Simulation summary

tetragonal MgNi (space group P4/mmm) was studied in HISS, where its volume equals 14 Å³ per atom. trigonal MoN₄Ti₂V (space group P3m1) (on the lattice of Cr2MoVN4) was studied in r²SCAN (remark: without LO-TO splitting), where its highest zone-center phonon frequency equals 702 cm⁻¹. WMo3S8 (space group P-6m2) (+1.12% shear strain between [1-100] and [0001]) was studied in HISS, where its calculated band gap equals 1.4 eV. rhombohedral AsCdSbSn (space group R3m) was studied in GGA-PBEsol, where its elastic constant C33 equals 73.35 GPa, its elastic constant C44 equals 12.25 GPa, its Poisson's ratio (Hill average) equals 0.332, its longitudinal speed of sound in a polycrystal equals 3.444 km/s, its transverse speed of sound in a polycrystal equals 1.729 km/s and its elastic Debye temperature equals 183.9 K. Within AM05, rhombohedral O₃Te (space group R3̄c) (+3% uniaxial strain along [0001], other dimensions held) is found to have a calculated smallest direct gap of 1.143 eV. rhombohedral ordered Ga₀.₈Al₀.₂P₀.₄As₀.₆ (space group R3m) (-3% biaxial strain in the (0001) plane) was studied in r²SCAN (remark: without LO-TO splitting), where its highest zone-center phonon frequency equals 449 cm⁻¹. Within HSE, orthorhombic AgLaPt₂Tl₂ (space group Cccm) is found to have a calculated band gap of 0.0 eV. Within r²SCAN, orthorhombic C₆HfMoSi₄ (space group Pmm2) (remark: without LO-TO splitting) is found to have a highest zone-center phonon frequency of 869 cm⁻¹. Within r2SCAN+D3(BJ), GaAl4PN4 (space group P1) (remark: doubtful: it includes the strain energy of another functional's geometry) is found to have a formation energy of -1.2 eV per atom. trigonal ordered W₁.₅Mo₀.₅CSi (space group P3m1) was studied in HSE, where its calculated band gap equals 0.0 eV. Within HSE, rhombohedral O₁₂WY₆ (space group R3̄) (-2.4% uniaxial strain along [0001]) is found to have a calculated band gap of 4.7 eV. rhombohedral ordered BiSbS₁.₅Te₁.₅ (space group R3̄m) was studied in HSE06+D3(BJ), where its formation energy equals -0.3 eV per atom. tetragonal Bi₂InTl (space group I4̄2d) was studied in r²SCAN, where its volume equals 40 Å³ per atom. Within r2SCAN+SOC, hexagonal ordered Al₀.₅Ga₀.₅ (space group P6̄m2) is found to have a density of states within about 0.2 eV of the Fermi level of 0.388 states/eV per atom. Within r²SCAN, rhombohedral O₄Sc₂Zn (space group R3m) (at 8 GPa) (remark: without LO-TO splitting) is found to have a highest zone-center phonon frequency of 706 cm⁻¹. tetradymite-type Bi₂SeTe₂ was studied in GFN1-xTB (tight binding), where its lowest optical phonon at the zone centre (negative if imaginary) equals 41.80 cm⁻¹. Within PBEsol+DMFT, cubic AlNiSb (space group F4̄3m) is found to have a largest lasting moment of a d shell in the paramagnet of 0.030 μB, a largest instantaneous moment of a d shell of 0.942 μB and a mass enhancement of the quasiparticles of 1.097. cubic Ag₇Sn (space group Fm3̄m) was studied in rVV10, where its calculated band gap equals 0.0 eV. tetragonal BiNY₂ (space group P4/nmm) (-2% biaxial strain in the (110) plane) was studied in HSE12+SOC, where its volume equals 22 Å³ per atom. Within GGA-PBEsol, Ti4TaAg3Al2 (space group P4mm) (on the lattice of Ti4TaRu3Al2) is found to have a net magnetic moment of 0.1 μB per atom. Within HSE, WP2 (space group C2/m) (+1.5% uniaxial strain along [100]) is found to have a density of states within about 0.2 eV of the Fermi level of 0.174 states/eV per atom, an energy relative to the unstrained cell of 4.189 meV/atom and a uniaxial stress, positive in tension of 6.144 GPa. Within PET-MAD-S 1.6 (machine-learned potential), cubic Ge₄PdPt₃Zr₄ (space group P4̄3m) is found to have a shear modulus (Hill average) of 50.15 GPa, a Young's modulus (Hill average) of 134.6 GPa, an elastic constant C11 of 188.8 GPa, an elastic constant C12 of 118.8 GPa, an elastic constant C44 of 63.85 GPa and a Poisson's ratio (Hill average) of 0.342. Within SevenNet-0 (machine-learned potential), rhombohedral AlHf₂N (space group R3̄m) is found to have a volume of 16 Å³ per atom. Si3As4 (space group P-43m) was studied in TPSS, where its volume equals 22 Å³ per atom. tetragonal Au₂GeHgTe₄ (space group I4̄2m) (-0.5% uniaxial strain along [100]) was studied in GGA-PBEsol, where its volume equals 31 Å³ per atom. Within GGA-PBEsol, trigonal BaO₆SnW (space group P312) is found to have a mean electron effective mass of 0.64 electron masses. Within GGA-PBEsol, tetragonal In₂Ir₂La (space group I4/mmm) is found to have a volume of 22 Å³ per atom. Within RPA@r2SCAN, cubic IrSiTa (space group F4̄3m) is found to have a formation energy of -0.7 eV per atom. Within mBEEF, tetragonal LaOsSi₃ (space group I4mm) is found to have a density of states within about 0.2 eV of the Fermi level of 0.360 states/eV per atom. rhombohedral AlN₄Y₃ (space group R3̄m) (on the lattice of Sc3AlN4) was studied in HSE, where its calculated band gap equals 0.7 eV. Within HSE, trigonal Al₂C₂Ca (space group P3̄m1) (at 4 GPa) is found to have a calculated smallest direct gap of 2.814 eV. Within DFT-LDA, monoclinic AlCu₃O₆Sc₂ (space group C2/m) is found to have an energy of mixing from CuAlO2 and CuScO2 in the R-3m structure of 28.77 meV/atom.